Simulation summary

* O-decorated regular Ge-Ge bond near the Ge(001)/nitrided GeO2 interface, 1.1 Å into the Ge from interface 2: DFT (r2SCAN) (remark: one site in one model; the defect moves or rebonds away from this site; not checked against measurements) passivation reaction energy (negative if exothermic) exchanging atoms with O2 molecules (Fermi level at mid-gap of Ge) -2.27 eV, passivation reaction energy (negative if exothermic) from H2O, releasing H2 (Fermi level at mid-gap of Ge) 0.21 eV
* Si dangling bond (backed by three O) with added O near the interface of nitrided SiO2 on Si(001), 5.9 Å into the amorphous SiO2 from interface 1: HISS (remark: one site in one model; the site was built around H, so may be tight; a lower structure may be missing; the passivant also bonds to other atoms; not checked against measurements) passivation reaction energy (negative if exothermic) exchanging atoms with O2 molecules (Fermi level at mid-gap of Si) -3.67 eV, passivation reaction energy (negative if exothermic) from H2O, releasing H2 (Fermi level at mid-gap of Si) -0.91 eV